Computed values

* H-terminated Si(111) (one H per surface Si atom), etch step (*Si)GeBr3 + H2O(g) → *SiH + GeBr3(OH)(g) (H2O breaking the last Ge-Si back bond), in-plane cell area of 1.15 nm²: transition-state theory on rev-vdW-DF2//r²SCAN+rVV10 (remark: r2SCAN+rVV10 missed its lab check on barriers) log10 of the reaction rate per free site in s⁻¹ from the gas phase at 1 Torr and 25 °C -30.5, log10 of the reaction rate per free site in s⁻¹ from the gas phase at 1 Torr and 250 °C -16.3, log10 of the reaction rate per free site in s⁻¹ from the gas phase at 1 Torr and 600 °C -8.6, log10 of the elementary-step rate constant in s⁻¹ from the adsorbed state at T = 25 °C -24.9, log10 of the elementary-step rate constant in s⁻¹ from the adsorbed state at T = 250 °C -9.5